Simulation summary

r²SCAN + T-matrix and Boltzmann transport gives Fe on the Ga site (FeGa) in α-gallium(III) oxide (space group No. 167) (neutral defect with 5 unpaired electrons, directionally averaged) (remark: this method missed its lab check; leaves out scattering by the defect's spin or reorientation) a phononic thermal conductivity at room temperature with 1 × 10¹⁷ defects per cubic centimeter of 16.3 W/(m K), a lattice component of the thermal conductivity at room temperature with 1 × 10¹⁸ defects per cm³ of 16.3 W/(m K), a kL (300 K, defect conc. 1e19 cm⁻³) of 16.3 W/(m K), a κ_latt(300 K) at a defect concentration of 1×10²⁰ cm⁻³ of 16.3 W/(m K) and a phonon thermal conductivity at room temperature and a defect density of 1 × 10²¹ cm⁻³ of 15.6 W/(m K). HSE06 (partly with r²SCAN force constants) + T-matrix and Boltzmann transport predicts that Mn on Si's site in beta-Si3N4 (space group P63/m) (charge -2, 5 unpaired electrons, no free-carrier scattering, averaged over directions) (remark: the same calculation in r2SCAN missed its lab check on dopants that give free carriers; the defect's scattering is probably a little low; leaves out scattering by the defect's spin or reorientation; may not be converged in the phonon mesh; this method makes the pure crystal's conductivity far too high) has a phononic thermal conductivity at room temperature with 1 × 10¹⁷ defects per cubic centimeter of 203 W/(m K), a lattice component of the thermal conductivity at room temperature with 1 × 10¹⁸ defects per cm³ of 196 W/(m K), a kL (300 K, defect conc. 1e19 cm⁻³) of 153 W/(m K) and a κ_latt(300 K) at a defect concentration of 1×10²⁰ cm⁻³ of 73.8 W/(m K). r²SCAN + T-matrix and Boltzmann transport predicts that F on the C site (FC) in 4H-silicon carbide (space group No. 186) (4H phase, F displaced from the C h site on relaxation, +1 charge state, 1×10²⁰ defects per cm³, without scattering by free carriers, isotropic average) (remark: this method missed its lab check on dopants that give free carriers; the defect's scattering is probably a little low) has a lattice thermal conductivity at room temperature with a boundary scattering length of 20 nm of 24.2 W/(m K), a lattice thermal conductivity at room temperature with a boundary scattering length of 100 nm of 48.1 W/(m K) and a lattice thermal conductivity at room temperature with a boundary scattering length of 1000 nm of 77.7 W/(m K). PBEsol (partly with r²SCAN force constants) + T-matrix and Boltzmann transport predicts that Be on the Al site (BeAl) in 2H-aluminum nitride (direction-averaged, defect charge -1, carrier-phonon scattering not included) (remark: the same calculation in r2SCAN missed its lab check on dopants that give free carriers; the defect's scattering is probably a little low) has a phononic thermal conductivity at room temperature with 1 × 10¹⁷ defects per cubic centimeter of 313 W/(m K), a lattice component of the thermal conductivity at room temperature with 1 × 10¹⁸ defects per cm³ of 311 W/(m K), a kL (300 K, defect conc. 1e19 cm⁻³) of 301 W/(m K), a κ_latt(300 K) at a defect concentration of 1×10²⁰ cm⁻³ of 239 W/(m K) and a phonon thermal conductivity at room temperature and a defect density of 1 × 10²¹ cm⁻³ of 118 W/(m K). r²SCAN + T-matrix and Boltzmann transport predicts that interstitial Cr in cubic BAs (space group F-43m) (neutral, 1e20 defects/cm³) (remark: this method missed its lab check) has a phonon thermal conductivity at room temperature including only the defect's force-constant perturbation and not its mass of 122 W/(m K). r²SCAN + T-matrix and Boltzmann transport predicts that Be on the In site (BeIn) in zinc-blende indium phosphide (space group No. 216) (charge -1, defect conc. 1E20 cm-3, w/o free-carrier scattering) (remark: this method missed its lab check on dopants that give free carriers; the defect's scattering is probably a little low) has a lattice thermal conductivity at room temperature with a boundary scattering length of 20 nm of 3.72 W/(m K), a lattice thermal conductivity at room temperature with a boundary scattering length of 100 nm of 8.34 W/(m K) and a lattice thermal conductivity at room temperature with a boundary scattering length of 1000 nm of 17.9 W/(m K). PBEsol (partly with r²SCAN force constants) + T-matrix and Boltzmann transport gives F at an interstitial site (F_i) in zinc-blende gallium phosphide (charge -1, defect conc. 1E20 cm-3, w/o free-carrier scattering) (remark: the same calculation in r2SCAN missed its lab check on dopants that give free carriers; the defect's scattering is probably a little low) a phonon thermal conductivity at room temperature including only the defect's force-constant perturbation and not its mass of 48.7 W/(m K). PBEsol (partly with r²SCAN force constants) + T-matrix and Boltzmann transport predicts that a Ge substitutional (GeSi) in c-silicon (with 1 × 10²⁰ cm⁻³ of charge-neutral defects) (remark: the same calculation in r2SCAN missed its lab check) has a lattice thermal conductivity at room temperature with defect scattering from the mass difference only of 87.3 W/(m K) and a phonon thermal conductivity at room temperature with defect-induced force-constant changes but no mass difference of 130 W/(m K). HSE06 (partly with r²SCAN force constants) + T-matrix and Boltzmann transport predicts that interstitial H in BN (space group F-43m) (charge -1, no free-carrier scattering, 1e20 defects/cm³) (remark: the same calculation in r2SCAN missed its lab check on dopants that give free carriers; the defect's scattering is probably a little low) has a lattice thermal conductivity at room temperature with a boundary scattering length of 20 nm of 57.8 W/(m K), a lattice thermal conductivity at room temperature with a boundary scattering length of 100 nm of 142 W/(m K) and a lattice thermal conductivity at room temperature with a boundary scattering length of 1000 nm of 273 W/(m K). r²SCAN + T-matrix and Boltzmann transport gives N on the O site (NO) in rutile germania (space group No. 136) (defects of charge -1 at 1×10²⁰ cm⁻³, no scattering by free electrons or holes, mean over crystal directions) (remark: this method missed its lab check on dopants that give free carriers) a lattice thermal conductivity at room temperature with defect scattering from the mass difference only of 53.5 W/(m K). PBEsol (partly with r²SCAN force constants) + T-matrix and Boltzmann transport gives O at an interstitial site (O_i) in zinc-blende aluminum arsenide (space group No. 216) (-2 charge state, excluding phonon scattering by free carriers) (remark: the same calculation in r2SCAN missed its lab check on dopants that give free carriers; the defect's scattering is probably a little low) a phononic thermal conductivity at room temperature with 1 × 10¹⁷ defects per cubic centimeter of 70.4 W/(m K), a lattice component of the thermal conductivity at room temperature with 1 × 10¹⁸ defects per cm³ of 68.7 W/(m K), a kL (300 K, defect conc. 1e19 cm⁻³) of 57.1 W/(m K), a κ_latt(300 K) at a defect concentration of 1×10²⁰ cm⁻³ of 28.9 W/(m K) and a phonon thermal conductivity at room temperature and a defect density of 1 × 10²¹ cm⁻³ of 10.4 W/(m K). r²SCAN + T-matrix and Boltzmann transport predicts that Cu on the Ga site (CuGa) in wurtzite gallium nitride (defect charge -1, spin moment 1 μB, 1×10²⁰ defects per cm³, phonon-electron scattering not included) (remark: this method missed its lab check on dopants that give free carriers; the defect's scattering is probably a little low; leaves out scattering by the defect's spin or reorientation) has an in-plane (⊥ c) lattice thermal conductivity at room temperature of 71.8 W/(m K) and a phonon thermal conductivity parallel to the c-axis at room temperature of 77.1 W/(m K). r²SCAN + T-matrix and Boltzmann transport gives In on the Zn site (InZn) in wurtzite zinc oxide (defects of charge +1 at 1×10²⁰ cm⁻³, no scattering by free electrons or holes, mean over crystal directions) (remark: this method missed its lab check on dopants that give free carriers; the defect's scattering is probably a little low) a phonon thermal conductivity at room temperature with defect-induced force-constant changes but no mass difference of 42.4 W/(m K). PBEsol (partly with r²SCAN force constants) + T-matrix and Boltzmann transport predicts that C on the O site (CO) in alpha-aluminum oxide (space group No. 167) (defects of charge -2 at 1×10²⁰ cm⁻³, no scattering by free electrons or holes, mean over crystal directions) (remark: the same calculation in r2SCAN missed its lab check on dopants that give free carriers; the change in the bonds probably reaches beyond the atoms calculated) has a lattice thermal conductivity at room temperature with defect scattering from the mass difference only of 36.3 W/(m K). r²SCAN + T-matrix and Boltzmann transport gives Mn on the Mg site (MnMg) in periclase (magnesium oxide) (neutral defect with 5 unpaired electrons, concentration 1 × 10²⁰ cm⁻³) (remark: this method missed its lab check; leaves out scattering by the defect's spin or reorientation) a lattice thermal conductivity at room temperature with defect scattering from the mass difference only of 47.0 W/(m K) and a phonon thermal conductivity at room temperature with defect-induced force-constant changes but no mass difference of 51.8 W/(m K). HSE06 (partly with r²SCAN force constants) + T-matrix and Boltzmann transport predicts that Sn on In's site in wurtzite InN (space group P63mc) (charge +1, no free-carrier scattering, 1e20 defects/cm³, averaged over directions) (remark: the same calculation in r2SCAN missed its lab check on dopants that give free carriers) has a lattice thermal conductivity at room temperature with defect scattering from the mass difference only of 132 W/(m K). HSE06 (partly with r²SCAN force constants) + T-matrix and Boltzmann transport gives the As vacancy in zinc-blende gallium arsenide (space group No. 216) (+1 charge state, excluding phonon scattering by free carriers) (remark: the same calculation in r2SCAN missed its lab check on dopants that give free carriers; the defect's scattering is probably a little low; a lower structure may have been missed; this charge state may not be the stable one) a phononic thermal conductivity at room temperature with 1 × 10¹⁷ defects per cubic centimeter of 46.0 W/(m K), a lattice component of the thermal conductivity at room temperature with 1 × 10¹⁸ defects per cm³ of 44.2 W/(m K), a kL (300 K, defect conc. 1e19 cm⁻³) of 34.7 W/(m K), a κ_latt(300 K) at a defect concentration of 1×10²⁰ cm⁻³ of 16.8 W/(m K) and a phonon thermal conductivity at room temperature and a defect density of 1 × 10²¹ cm⁻³ of 5.80 W/(m K). PBEsol (partly with r²SCAN force constants) + T-matrix and Boltzmann transport predicts that interstitial W in C (space group Fd-3m) (neutral) (remark: the same calculation in r2SCAN missed its lab check; rough, as it's largely extrapolated to long waves; from a small supercell, whose images affect the defect strongly) has a phonon thermal conductivity at room temperature and a defect density of 1 × 10²¹ cm⁻³ of 71.7 W/(m K). r²SCAN + T-matrix and Boltzmann transport predicts that Sb on the Ga site (SbGa) in rhombohedral ZnInGaO4 (indium gallium zinc oxide) (space group No. 160) (modeled as ordered, 1 x 10^20 defects per cm^3 of charge +2, ignoring phonon scattering by free carriers, mean over all directions) (remark: this method missed its lab check on dopants that give free carriers; the defect's scattering is probably a little low; the real, disordered material conducts heat much less well) has a phonon thermal conductivity at room temperature with defect-induced force-constant changes but no mass difference of 22.6 W/(m K). HSE06 (partly with r²SCAN force constants) + T-matrix and Boltzmann transport gives B on Ga's site in zinc-blende GaSb (space group F-43m) (neutral, 1e20 defects/cm³) (remark: the same calculation in r2SCAN missed its lab check) a lattice thermal conductivity at room temperature with a boundary scattering length of 20 nm of 3.99 W/(m K), a lattice thermal conductivity at room temperature with a boundary scattering length of 100 nm of 8.58 W/(m K) and a lattice thermal conductivity at room temperature with a boundary scattering length of 1000 nm of 17.8 W/(m K). PBEsol (partly with r²SCAN force constants) + T-matrix and Boltzmann transport gives In on Zr's site in monoclinic ZrO2 (space group P21/c) (charge -1, no free-carrier scattering, 1e20 defects/cm³, averaged over directions) (remark: the same calculation in r2SCAN missed its lab check on dopants that give free carriers; the defect's scattering is probably a little low; the host's anharmonic force constants fit less well than usual) a phonon thermal conductivity at room temperature with defect-induced force-constant changes but no mass difference of 10.2 W/(m K). HSE06 (partly with r²SCAN force constants) + T-matrix and Boltzmann transport predicts that Zr on the Hf site (ZrHf) in m-hafnia (isotropic average, with 1e20 neutral defects per cm³) (remark: the same calculation in r2SCAN missed its lab check; the host's anharmonic force constants fit less well than usual) has a lattice thermal conductivity at room temperature with a boundary scattering length of 20 nm of 5.23 W/(m K), a lattice thermal conductivity at room temperature with a boundary scattering length of 100 nm of 8.14 W/(m K) and a lattice thermal conductivity at room temperature with a boundary scattering length of 1000 nm of 11.3 W/(m K). HSE06 (partly with r²SCAN force constants) + T-matrix and Boltzmann transport gives C on the Al site (CAl) in cubic aluminum antimonide (charge +1, defect conc. 1E20 cm-3, w/o free-carrier scattering) (remark: the same calculation in r2SCAN missed its lab check on dopants that give free carriers) a lattice thermal conductivity at room temperature with defect scattering from the mass difference only of 64.7 W/(m K). HSE06 (partly with r²SCAN force constants) + T-matrix and Boltzmann transport gives Te on the As site (TeAs) in ZB indium arsenide (charge +1, defect conc. 1E20 cm-3, w/o free-carrier scattering) (remark: the same calculation in r2SCAN missed its lab check on dopants that give free carriers) a lattice thermal conductivity at room temperature with defect scattering from the mass difference only of 24.0 W/(m K). HSE06 (partly with r²SCAN force constants) + T-matrix and Boltzmann transport predicts that Sb on the Si site (SbSi) in zinc-blende GeSi (ordered host, 1×10²⁰ defects per cm³ in charge state +1, excluding free-carrier scattering) (remark: the same calculation in r2SCAN missed its lab check on dopants that give free carriers; the real, disordered material conducts heat much less well) has a lattice thermal conductivity at room temperature with a boundary scattering length of 20 nm of 8.67 W/(m K), a lattice thermal conductivity at room temperature with a boundary scattering length of 100 nm of 18.6 W/(m K) and a lattice thermal conductivity at room temperature with a boundary scattering length of 1000 nm of 32.7 W/(m K). PBEsol (partly with r²SCAN force constants) + T-matrix and Boltzmann transport gives Al at an interstitial site (Al_i) in diamond-cubic germanium (space group No. 227) (+1 charge state, excluding phonon scattering by free carriers) (remark: the same calculation in r2SCAN missed its lab check on dopants that give free carriers; from a small supercell, whose images affect the defect strongly; the host's gap nearly or wholly closes in this functional) a phononic thermal conductivity at room temperature with 1 × 10¹⁷ defects per cubic centimeter of 49.9 W/(m K), a lattice component of the thermal conductivity at room temperature with 1 × 10¹⁸ defects per cm³ of 49.6 W/(m K), a kL (300 K, defect conc. 1e19 cm⁻³) of 47.0 W/(m K), a κ_latt(300 K) at a defect concentration of 1×10²⁰ cm⁻³ of 35.2 W/(m K) and a phonon thermal conductivity at room temperature and a defect density of 1 × 10²¹ cm⁻³ of 17.7 W/(m K).